Computed values

When a (110)-oriented Ru2TaTi surface in P4/mmm, No. 123 (film thickness 4.3 Å) is calculated with DFT-LDA, the electron work function is 4.59 eV.

We ran r2SCAN+rVV10 on a (110)-oriented zinc-blende Si0.5Ge0.5 surface (7.8 Å layer with hydrogen surface passivation) and found that its IP is 4.72 eV.

We ran GGA-PBEsol on CsKSBr3I3 in R3m and found that its hole eff. mass (directional harmonic avg.) is 0.833 m_e.

When Cd3SeTe2 in I-4m2, No. 119 is calculated with SevenNet-0 (machine-learned potential), the heat of formation is -0.53 eV atom⁻¹.

When a (001)-oriented Cu2Co surface in I4/mmm, No. 139 (film thickness 16.5 Å) is calculated with DFT-LDA, the electronic density of states near the Fermi level (within about 0.2 eV) is 0.933 states/eV per atom, the degree of spin polarisation around EF is -61.11 % and the maximum atom-resolved spin moment is 1.496 Bohr magnetons.

We ran AM05 on a (001) film of SnAuCu (film thickness ~13 Å) and found that its electron work function is 4.38 eV.

When Al2B2P3N in P3m1 is calculated with PET-OMat-S (machine-learned potential) (remark: doubtful: the cell and its end members may not have kept one structure), the excess enthalpy over a mechanical mixture of P3m1 AlBN2 and P3m1 AlBP2 is -30.96 meV per atom.

When ordered TiSi0.5Ge0.5 in P21/m, No. 11 is calculated with GGA-PBEsol, the cell length a is 5.022 angstrom, the b-axis lattice constant is 3.633 angstrom and the lattice parameter c is 13.41 angstrom.